First-principles data

Formula  Symmetry  Functional  Remark  B/G  P-wave velocity VP [km s⁻¹]  Sound velocity vT (shear mode) [km s⁻¹]  Average sound velocity [km s⁻¹]  Debye temperature (ΘD) [K]  κL,min [W/m·K]
Y2LaSb2  P4/mbm, no. 127  r2SCAN+rVV10  metallic, and in good metals electrons carry most of the heat  1.50  4.34  2.58  2.85  276  0.56
Ru3NiSc4  P4/mmm, no. 123  r2SCAN  metallic, and in good metals electrons carry most of the heat  2.21  5.70  3.03  3.38  399  1.0